| compound | system | theory | remark | (+1/0) charge transition level above the a-InGaZnO4 VBM [eV] | trap depth below the conduction band of amorphous InGaZnO4, +1/0 transition [eV] | (+1/0) charge transition level above the a-Al2O3 VBM [eV] | trap depth below the conduction band of amorphous Al2O3, +1/0 transition [eV] |
|---|---|---|---|---|---|---|---|
| O-site N near the a-Al2O3/a-InGaZnO4 interface | 2.6 Å deep in the a-Al2O3 layer measured from interface 2, bonded to 2 Al | HSE06 | one site in one model; its depth differs with its charge; this method missed its lab check | 1.95 | 0.67 | 1.73 | 3.71 |